Computed values

We ran r2SCAN on NbIr2Al5 (space group I4/mmm) and found that its density is 8.533 g/cm³, its mean distance to the nearest neighbour is 2.594 Å, its lattice constant a is 4.034 Å, its lattice constant c is 14.64 Å and its mean distance from the Ir site to its 12 nearest neighbours is 2.667 Å.
When CdCu2GeS2Te2 (space group C2, no. 5) is calculated with r2SCAN, the density is 5.440 g/cm³ and the mean distance to the nearest neighbour is 2.410 Å.